{"formula": "thiophene adsorbed on α-cristobalite SiO2(101) with 4.9 single silanols per nm²", "case": "coverage 0.61 per nm², intact", "xc": "rev-vdW-DF2//r²SCAN+rVV10", "remark": "the same calculation in r2SCAN+rVV10 missed its lab check", "adsorption energy E_ads (negative = exothermic) [eV]": -0.47}
{"formula": "HNEt2 adsorbed on Si(100)-(2×1), with one OH and one H on each dimer, and every OH on the same side of the row", "case": "coverage 0.85 per nm², intact", "xc": "HSE06-D3//r²SCAN+rVV10", "remark": "not checked against measurements", "adsorption energy E_ads (negative = exothermic) [eV]": -0.94}
{"formula": "BCl3 on an a-Al2O3 surface with an OH density of 7.2 nm⁻²", "case": "coverage 0.90 per nm², intact", "xc": "HSE06-D3//r²SCAN+rVV10", "remark": "not checked against measurements; one small patch, and a learned potential made the glass; the surface is metastable, as it has a lower form; a bond of the surface opens", "adsorption energy E_ads (negative = exothermic) [eV]": -1.97}
{"formula": "CH3NCH2 adsorbed on Mo(321)", "xc": "r²SCAN+rVV10//rev-vdW-DF2", "remark": "the same calculation in rev-vdW-DF2 missed its lab check", "E_ads (negative if bound) [eV]": -2.94, "formation energy w.r.t. CH4(g) + NH3(g) + H2(g) [eV]": 0.55}
{"formula": "HfCp(NMe2)3 adsorbed on fluorinated monoclinic HfO2(-111), with 18.3 F per nm²", "case": "coverage 0.76 per nm², intact", "xc": "RPBE-D3//r²SCAN+rVV10", "remark": "not checked against measurements; the surface is metastable, as it has a lower form; a bond of the surface opens", "adsorption energy E_ads (negative = exothermic) [eV]": -2.17}
{"formula": "CH2CHCHCH2/Ru(10-15) adsorption system", "xc": "r²SCAN+rVV10//rev-vdW-DF2", "remark": "the same calculation in rev-vdW-DF2 missed its lab check", "E_ads (negative if bound) [eV]": -3.57, "reaction energy of formation from gaseous CH4 and gaseous H2 [eV]": 1.77}